{"formula": "Ti5Ge", "sg": "Cmmm", "case": "lattice fixed to that of Ti5Sn", "xc": "DFT-LDA", "theoretical VBM–CBM gap [eV]": 0.00}